Computed values

Calculations on the (130) surface of BaYAgSe2S in Cmcm (Ag-terminated, with BaS beneath, from the bulk band edges) with r2SCAN+rVV10 yield a VBM depth below vacuum of 4.5 eV.
With HSE06, we obtain for the (010) surface of CdSb-type zinc monoarsenide (Zn-terminated, with As beneath, from the bulk band edges) a VBM depth below vacuum of 4.9 eV.
Calculations on the (110) surface of Ag3InAl2Se6 in I-4 (Se-terminated, with Ag3Al3Se4 beneath, from the bulk band edges) with r2SCAN+rVV10 yield a VBM depth below vacuum of 5.9 eV.
With HSE06, we obtain for the (110) surface of Mg4MnTe4Se in I-4 (terminated by half a plane of Mg, with Te beneath, from the bulk band edges) a VBM depth below vacuum of 6.3 eV.
Calculations on the (100) surface of Y2CuO4 in Cmce (terminated by half a plane of CuO2, with Y beneath, from the bulk band edges) with HSE06 yield a VBM depth below vacuum of 6.8 eV.
Calculations on the (01-1) surface of Ba3SrMo4O16 in P1 (BaSr-terminated, with 2 O beneath, from the bulk band edges) with r²SCAN yield a VBM depth below vacuum of 6.2 eV.
With r²SCAN, we obtain for the (001) surface of Cu3Ti2Ta2O12 in C2/m (terminated by 2 O, with Cu2Ti2O2 beneath, from the bulk band edges) a VBM depth below vacuum of 6.6 eV.
With r²SCAN, we obtain for the (100) surface of BaTiO3 in Amm2 (ending in TiO2 over BaO, from the bulk band edges) a VBM depth below vacuum of 6.7 eV.